DFT results

Compound  Symmetry  System  Functional  Remark  Result
(0001) MgNi3 surface  P6_3/mmc  8.2 Å film  r2SCAN meta-GGA  -  calculated band gap 0.0 eV
SrAu11Cu  P-1  neutral Au vacancy (next to 8 Au and 2 Cu), 26-atom cell  r²SCAN+SOC  -  density of states within about 0.4 eV of the Fermi level 0.273 states/eV per atom
RhPt5  P4/mmm  -  DFT (PBEsol)  -  bulk modulus 290 GPa
TaPt2  -  slab model of the (001) surface, about 8 Å thick ({11-20} on the underlying hexagonal axes), with V for the outermost Ta  HSE06 hybrid DFT  -  calculated band gap 0.0 eV
CaMgCu  P4/nmm  -  PET-MAD-S 1.6 (machine-learned potential)  -  energy of formation -0.1 eV/atom
BaSc2Se4O12  P-1  -  HISS  -  calculated widest gap near the Fermi level 6.415 eV; calculated gap between filled and empty levels 6.415 eV
Mg3Hf3Zr  P6_3/m  neutral interstitial zirconium (Zr_i), 28-atom cell  r2SCAN meta-GGA  -  largest shift of a host atom 2.343 Å
AuAg7  Fm-3m  neutral gold vacancy (V_Au), 32-atom cell  HSE06 hybrid DFT  doubtful  density of states within about 0.4 eV of the Fermi level 0.226 states/eV per atom
delafossite ScCuO2  R-3m  arsenic-for-copper substitution (As_Cu), 1 in 7  r2SCAN meta-GGA  -  net spin moment of the cell 2 μB
Ge2Si3C3  Pm  -  HSE06 hybrid DFT  -  density of states within about 0.4 eV of the Fermi level 0.154 states/eV per atom
Hf3ZrMn2GaSb2  Amm2  -  HSE06 hybrid DFT  not the ground state  density of states within about 0.4 eV of the Fermi level 0.373 states/eV per atom; spin polarisation near the Fermi level 2.09 %; largest spin moment on one atom 4.410 μB
(010) Hf4NbC2N3 surface  Cm  6.8 Å film  DFT (PBEsol)  doubtful  density of states within about 0.2 eV of the Fermi level 0.308 states/eV per atom